First-principles data

Compound; Symmetry; Theory; Remark; net spin moment [μ_B/atom]
tetragonal Bi2O2Sr5; P4/mmm, No. 123; r2SCAN meta-GGA; -; 0.00
monoclinic CdGe2Li4Se6Te; Cc, No. 9; r²SCAN+rVV10; -; 0.00
rhombohedral B16CeIn9O48Sc6; R-3, No. 148; HSE06 hybrid DFT; the magnetic order is undecided; 0.01
cubic Mg3N2; Ia-3, No. 206; r²SCANh; -; 0.00
BiFe(BO3)2; R-3; r²SCAN+U; -; 0.00
orthorhombic B12CsHf3Ta2; Pbcm, No. 57; r2SCAN meta-GGA; -; 0.00
rhombohedral AgAu3O8Sc4; R-3m, No. 166; DFT (PBEsol); -; 0.00
tetragonal Cd9Mg26SnTe36; P-4m2, No. 115; HSEsol; -; 0.00